DFT results

- SiCl$_3$CH$_2$CHCH$_2$* → SiCl$_2$CH$_2$CHCH$_2$* + Cl* on Co/Si-terminated CoSi(100): harmonic transition-state theory on r2SCAN+rVV10//rev-vdW-DF2 (remark: the same calculation in rev-vdW-DF2 missed its lab check on barriers; an adsorbed state has a lower form, perhaps behind a barrier; DFT didn't follow the whole path; the slab's lower magnetic state isn't used) log10 k$_f$(200 °C) in s⁻¹ 9.2, log10 k$_f$(300 °C) in s⁻¹ 9.7, log10 k$_f$(400 °C) in s⁻¹ 10.1